Computed values

YTaIr2Al (I-4m2)
functional: r2SCAN
optical reflectivity R at 450 nm: 44 %
optical reflectivity R at 550 nm: 44 %
optical reflectivity R at 633 nm: 46 %
optical reflectivity R at 650 nm: 47 %